Calculated properties

1. amorphous indium-zinc oxide (1:3 In:Zn), O atom (bonded to 4 Zn; 3.05 Å from the defect) at an O vacancy holding one H (charge +1; as H on metal; the missing O was bonded to 1 In and 3 Zn; nearest metals In at 1.8 Å, Zn at 2.1 Å, Zn at 2.2 Å, Zn at 2.2 Å and In at 3.3 Å): DFT-r2SCAN (remark: not checked against measurements; a learned potential made the glass; without the cell's charged background, about 0.2 eV higher per unit of positive charge; with the core hole its sign may differ) initial-state O 1s binding-energy shift (relative to its element's mean in the defect-free film) 0.28 eV, initial-state O 1s binding-energy shift (relative to the same atom without the defect) 0.28 eV
2. amorphous InGaZnO4, O atom (bonded to 1 Ga and 2 Zn; 3.88 Å from the defect) at an O vacancy with one H 2.7 Å away (charge -1; as H on metal; the missing O was bonded to 1 In and 3 Zn; the metals nearest to the vacant site are In at 1.4 Å, Zn at 2.2 Å, Zn at 2.4 Å, Zn at 3.0 Å and In at 3.2 Å): DFT-r2SCAN (remark: not checked against measurements; a learned potential made the glass; metals trap two of the electrons, and in HSE06 such forms are almost never as stable as charge +1; includes a lasting rearrangement of the glass; without the cell's charged background, about 0.2 eV higher per unit of positive charge; with the core hole its sign may differ) initial-state O 1s binding-energy shift (relative to its element's mean in the defect-free film) -0.51 eV, initial-state O 1s binding-energy shift (relative to the same atom without the defect) -0.23 eV
3. amorphous In-Ga oxide (In:Ga = 1:5), O atom (bonded to 3 Ga; to 4 Ga without the defect; 3.36 Å from the defect) at an O vacancy holding two H (charge 0; as two H on metals; the missing O was bonded to 1 In and 2 Ga; nearest metals Ga at 2.0 Å, In at 2.0 Å, Ga at 2.4 Å, Ga at 3.0 Å and Ga at 3.2 Å): DFT-r2SCAN (remark: not checked against measurements; a learned potential made the glass; with the core hole its sign may differ) initial-state O 1s binding-energy shift (relative to its element's mean in the defect-free film) 0.38 eV, initial-state O 1s binding-energy shift (relative to the same atom without the defect) -0.05 eV
4. amorphous indium-zinc oxide (1:5 In:Zn), O atom (of a hydroxyl; neighbours Zn at 1.99 Å (which has 5 O), Zn at 2.03 Å (4 O), Zn at 2.15 Å (5 O); H at 0.967 Å; 0.97 Å from the defect) at interstitial H (charge +1; as a hydroxyl; nearest metals Zn at 2.2 Å, Zn at 2.3 Å, Zn at 2.5 Å, Zn at 2.8 Å and Zn at 2.9 Å): DFT-r2SCAN (remark: not checked against measurements; a learned potential made the glass; without the cell's charged background, about 0.2 eV higher per unit of positive charge; with the core hole its sign may differ) initial-state O 1s binding-energy shift (relative to its element's mean in the defect-free film) 0.79 eV, initial-state O 1s binding-energy shift (relative to the same atom without the defect) 1.01 eV
5. amorphous In-Ga-Zn oxide (In:Ga:Zn = 1:3:6), O atom (bonded to 1 Ga and 2 Zn; 2.98 Å from the defect) at an O vacancy (charge 0; the missing O was bonded to 1 Ga and 3 Zn; nearest metals Zn at 1.4 Å, Ga at 1.6 Å, Zn at 2.4 Å, Zn at 2.6 Å and Zn at 3.3 Å): DFT-r2SCAN (remark: not checked against measurements; a learned potential made the glass; includes a lasting rearrangement of the glass; with the core hole its sign may differ) initial-state O 1s binding-energy shift (relative to its element's mean in the defect-free film) -0.16 eV, initial-state O 1s binding-energy shift (relative to the same atom without the defect) -0.31 eV
6. a-InGaZnO (In:Ga:Zn = 2:3:1), O atom (bonded to 1 Ga and 2 Zn; to 1 In, 1 Ga and 2 Zn without the defect; 3.07 Å from the defect) at an O vacancy (charge +2; the missing O was bonded to 2 In and 2 Zn; nearest metals In at 1.8 Å, Zn at 2.0 Å, Zn at 2.3 Å, In at 3.0 Å and Ga at 3.3 Å): DFT-r2SCAN (remark: not checked against measurements; a learned potential made the glass; without the cell's charged background, about 0.2 eV higher per unit of positive charge; with the core hole its sign may differ) initial-state O 1s binding-energy shift (relative to its element's mean in the defect-free film) 0.13 eV, initial-state O 1s binding-energy shift (relative to the same atom without the defect) -0.56 eV
7. amorphous indium-zinc oxide (2:1 In:Zn), O atom (bonded to 4 In; 2.84 Å from the defect) at an O vacancy (charge +2; the missing O was bonded to 3 In; nearest metals In at 1.9 Å, In at 2.2 Å, In at 2.5 Å, In at 3.0 Å and In at 3.2 Å): DFT-r2SCAN (remark: not checked against measurements; a learned potential made the glass; without the cell's charged background, about 0.2 eV higher per unit of positive charge; with the core hole its sign may differ) initial-state O 1s binding-energy shift (relative to its element's mean in the defect-free film) 0.27 eV, initial-state O 1s binding-energy shift (relative to the same atom without the defect) 0.13 eV
8. a-InGaZnO (In:Ga:Zn = 5:1:3), O atom (bonded to 3 In and 1 Zn; 3.52 Å from the defect) at interstitial H (charge -1; as a hydroxyl; nearest metals In at 2.3 Å, Zn at 2.5 Å, In at 2.5 Å, In at 2.7 Å and Zn at 3.0 Å): DFT-r2SCAN (remark: not checked against measurements; a learned potential made the glass; metals trap two of the electrons, and in HSE06 such forms are almost never as stable as charge +1; includes a lasting rearrangement of the glass; without the cell's charged background, about 0.2 eV higher per unit of positive charge; with the core hole its sign may differ) initial-state O 1s binding-energy shift (relative to its element's mean in the defect-free film) 0.16 eV, initial-state O 1s binding-energy shift (relative to the same atom without the defect) 0.07 eV
9. amorphous Ga2O3, O atom (bonded to 3 Ga; 3.57 Å from the defect) at an O vacancy holding one H (charge -1; as H on metal; the missing O was bonded to 3 Ga; nearest metals Ga at 1.9 Å, Ga at 2.0 Å, Ga at 2.2 Å, Ga at 3.0 Å and Ga at 3.2 Å): DFT-r2SCAN (remark: not checked against measurements; a learned potential made the glass; metals trap two of the electrons; without the cell's charged background, about 0.2 eV higher per unit of positive charge; with the core hole its sign may differ) initial-state O 1s binding-energy shift (relative to its element's mean in the defect-free film) 0.05 eV, initial-state O 1s binding-energy shift (relative to the same atom without the defect) -0.03 eV
10. amorphous In-Ga oxide (In:Ga = 1:2), O atom (bonded to 3 Ga; 3.43 Å from the defect) at an O vacancy (charge 0; the missing O was bonded to 1 In and 2 Ga; nearest metals Ga at 1.5 Å, In at 1.9 Å, Ga at 2.4 Å, In at 3.2 Å and Ga at 3.6 Å): DFT-r2SCAN (remark: not checked against measurements; a learned potential made the glass; with the core hole its sign may differ) initial-state O 1s binding-energy shift (relative to its element's mean in the defect-free film) 0.54 eV, initial-state O 1s binding-energy shift (relative to the same atom without the defect) -0.01 eV
11. amorphous indium-zinc oxide (1:1 In:Zn), O atom (bonded to 4 In; 3.13 Å from the defect) at an O vacancy (charge 0; the missing O was bonded to 4 In; nearest metals In at 1.4 Å, In at 2.0 Å, In at 2.4 Å, In at 2.5 Å and Zn at 3.3 Å): DFT-r2SCAN (remark: not checked against measurements; a learned potential made the glass; with the core hole its sign may differ) initial-state O 1s binding-energy shift (relative to its element's mean in the defect-free film) 0.25 eV, initial-state O 1s binding-energy shift (relative to the same atom without the defect) 0.13 eV
12. amorphous In-Ga oxide (In:Ga = 3:1), O atom (bonded to 4 In; 3.64 Å from the defect) at an O vacancy holding one H (charge -1; as H on metal; the missing O was bonded to 3 In and 1 Ga; nearest metals In at 1.9 Å, In at 2.0 Å, Ga at 2.1 Å, In at 2.7 Å and Ga at 3.7 Å): DFT-r2SCAN (remark: not checked against measurements; a learned potential made the glass; it may ionize in a larger cell; metals trap two of the electrons, and in HSE06 such forms are almost never as stable as charge +1; without the cell's charged background, about 0.2 eV higher per unit of positive charge; with the core hole its sign may differ) initial-state O 1s binding-energy shift (relative to its element's mean in the defect-free film) -0.05 eV, initial-state O 1s binding-energy shift (relative to the same atom without the defect) -0.18 eV
13. amorphous gallium-zinc oxide (1:2 Ga:Zn), O atom (bonded to 1 Ga and 2 Zn; to 1 Ga and 3 Zn without the defect; 3.46 Å from the defect) at an O vacancy holding two H (charge 0; as two H on metals; the missing O was bonded to 1 Ga and 3 Zn; nearest metals Zn at 2.0 Å, Ga at 2.2 Å, Zn at 2.3 Å, Zn at 2.3 Å and Ga at 3.3 Å): DFT-r2SCAN (remark: not checked against measurements; a learned potential made the glass; with the core hole its sign may differ) initial-state O 1s binding-energy shift (relative to its element's mean in the defect-free film) 0.04 eV, initial-state O 1s binding-energy shift (relative to the same atom without the defect) -0.23 eV
14. amorphous In-Ga-Zn oxide (In:Ga:Zn = 10:1:1), O atom (bonded to 3 In; 3.15 Å from the defect) at an O vacancy (charge +2; the missing O was bonded to 4 In; nearest metals In at 2.2 Å, In at 2.4 Å, In at 2.7 Å, In at 2.8 Å and In at 3.5 Å): DFT-r2SCAN (remark: not checked against measurements; a learned potential made the glass; without the cell's charged background, about 0.2 eV higher per unit of positive charge; with the core hole its sign may differ) initial-state O 1s binding-energy shift (relative to its element's mean in the defect-free film) -0.31 eV, initial-state O 1s binding-energy shift (relative to the same atom without the defect) 0.27 eV
15. a-InGaZnO (In:Ga:Zn = 3:1:1), O atom (bonded to 3 In; 2.07 Å from the defect) at interstitial H (charge -1; as a hydroxyl; nearest metals In at 2.6 Å, Zn at 2.8 Å, In at 2.8 Å, In at 2.9 Å and In at 3.0 Å): DFT-r2SCAN (remark: not checked against measurements; a learned potential made the glass; it may ionize in a larger cell; metals trap two of the electrons, and in HSE06 such forms are almost never as stable as charge +1; includes a lasting rearrangement of the glass; without the cell's charged background, about 0.2 eV higher per unit of positive charge; with the core hole its sign may differ) initial-state O 1s binding-energy shift (relative to its element's mean in the defect-free film) -0.64 eV, initial-state O 1s binding-energy shift (relative to the same atom without the defect) 0.28 eV
16. amorphous indium-gallium oxide (2:1 In:Ga), O atom (bonded to 3 In; 1.80 Å from the defect) at interstitial H (charge +1; as a hydroxyl; nearest metals In at 2.5 Å, In at 2.5 Å, In at 2.8 Å, In at 3.0 Å and In at 3.1 Å): DFT-r2SCAN (remark: not checked against measurements; a learned potential made the glass; without the cell's charged background, about 0.2 eV higher per unit of positive charge; with the core hole its sign may differ) initial-state O 1s binding-energy shift (relative to its element's mean in the defect-free film) 0.01 eV, initial-state O 1s binding-energy shift (relative to the same atom without the defect) 0.35 eV
17. a-InGaZnO (In:Ga:Zn = 2:1:3), O atom (bonded to 4 In; to 3 In without the defect; 3.20 Å from the defect) at an O vacancy (charge 0; the missing O was bonded to 3 In and 1 Zn; nearest metals In at 1.7 Å, Zn at 1.9 Å, In at 2.5 Å, In at 2.6 Å and In at 3.2 Å): DFT-r2SCAN (remark: not checked against measurements; a learned potential made the glass; includes a lasting rearrangement of the glass; with the core hole its sign may differ) initial-state O 1s binding-energy shift (relative to its element's mean in the defect-free film) 0.10 eV, initial-state O 1s binding-energy shift (relative to the same atom without the defect) 0.34 eV
18. a-InGaZnO (In:Ga:Zn = 1:1:4), O atom (bonded to 1 Ga and 2 Zn; 3.63 Å from the defect) at an O vacancy holding one H (charge -1; as H on metal; the missing O was bonded to 1 Ga and 2 Zn; nearest metals Zn at 1.4 Å, Ga at 1.8 Å, Zn at 2.0 Å, Zn at 3.4 Å and In at 3.6 Å): DFT-r2SCAN (remark: not checked against measurements; a learned potential made the glass; it may ionize in a larger cell; metals trap two of the electrons, and in HSE06 such forms are almost never as stable as charge +1; without the cell's charged background, about 0.2 eV higher per unit of positive charge; with the core hole its sign may differ) initial-state O 1s binding-energy shift (relative to its element's mean in the defect-free film) -0.33 eV, initial-state O 1s binding-energy shift (relative to the same atom without the defect) 0.05 eV
19. amorphous Ga-Zn oxide (Ga:Zn = 1:1), O atom (bonded to 2 Ga and 1 Zn; 2.71 Å from the defect) at interstitial H (charge +1; as a hydroxyl; nearest metals Ga at 2.3 Å, Zn at 2.4 Å, Zn at 2.5 Å, Ga at 2.7 Å and Ga at 2.8 Å): DFT-r2SCAN (remark: not checked against measurements; a learned potential made the glass; without the cell's charged background, about 0.2 eV higher per unit of positive charge; with the core hole its sign may differ) initial-state O 1s binding-energy shift (relative to its element's mean in the defect-free film) 0.02 eV, initial-state O 1s binding-energy shift (relative to the same atom without the defect) 0.26 eV
20. amorphous indium-zinc oxide (5:1 In:Zn), O atom (bonded to 4 In; 3.05 Å from the defect) at an O vacancy (charge 0; the missing O was bonded to 2 In and 1 Zn; nearest metals In at 1.2 Å, In at 2.1 Å, Zn at 2.2 Å, Zn at 3.1 Å and In at 3.4 Å): DFT-r2SCAN (remark: not checked against measurements; a learned potential made the glass; with the core hole its sign may differ) initial-state O 1s binding-energy shift (relative to its element's mean in the defect-free film) 0.26 eV, initial-state O 1s binding-energy shift (relative to the same atom without the defect) 0.10 eV
21. a-InGaZnO (In:Ga:Zn = 3:2:1), O atom (bonded to 2 In and 1 Ga; 2.78 Å from the defect) at an O vacancy holding one H (charge +1; as H on metal; the missing O was bonded to 1 In and 2 Ga; nearest metals Ga at 1.7 Å, Ga at 2.1 Å, In at 2.5 Å, Ga at 3.0 Å and Zn at 3.6 Å): DFT-r2SCAN (remark: not checked against measurements; a learned potential made the glass; without the cell's charged background, about 0.2 eV higher per unit of positive charge; with the core hole its sign may differ) initial-state O 1s binding-energy shift (relative to its element's mean in the defect-free film) -0.35 eV, initial-state O 1s binding-energy shift (relative to the same atom without the defect) -0.19 eV
22. a-InGaZnO (In:Ga:Zn = 4:1:1), O atom (bonded to 2 In and 2 Zn; 3.41 Å from the defect) at an O vacancy with one H 4.2 Å away (charge -1; as H on metal; the missing O was bonded to 1 In and 2 Ga; the metals nearest to the vacant site are Zn at 1.7 Å, In at 1.8 Å, In at 2.3 Å, In at 2.4 Å and Ga at 3.5 Å): DFT-r2SCAN (remark: not checked against measurements; a learned potential made the glass; metals trap two of the electrons, and in HSE06 such forms are almost never as stable as charge +1; without the cell's charged background, about 0.2 eV higher per unit of positive charge; with the core hole its sign may differ) initial-state O 1s binding-energy shift (relative to its element's mean in the defect-free film) 0.47 eV, initial-state O 1s binding-energy shift (relative to the same atom without the defect) -0.05 eV
23. a-InGaZnO (In:Ga:Zn = 1:1:2), O atom (bonded to 1 In, 1 Ga and 1 Zn; 2.97 Å from the defect) at an O vacancy holding two H (charge 0; as two H on metals; the missing O was bonded to 1 In, 1 Ga and 2 Zn; nearest metals In at 2.1 Å, Zn at 2.1 Å, Zn at 2.1 Å, Ga at 2.5 Å and Zn at 3.4 Å): DFT-r2SCAN (remark: not checked against measurements; a learned potential made the glass; with the core hole its sign may differ) initial-state O 1s binding-energy shift (relative to its element's mean in the defect-free film) 0.32 eV, initial-state O 1s binding-energy shift (relative to the same atom without the defect) 0.17 eV
24. a-InGaZnO (In:Ga:Zn = 5:1:6), O atom (bonded to 1 In and 3 Zn; 3.09 Å from the defect) at two interstitial H from a split H2 (charge 0; as one H on metal and a hydroxyl; the metals nearest to either H are Zn at 1.7 Å, Zn at 1.8 Å, In at 2.7 Å, Zn at 2.7 Å and Zn at 2.7 Å): DFT-r2SCAN (remark: not checked against measurements; a learned potential made the glass; with the core hole its sign may differ) initial-state O 1s binding-energy shift (relative to its element's mean in the defect-free film) 0.26 eV, initial-state O 1s binding-energy shift (relative to the same atom without the defect) 0.04 eV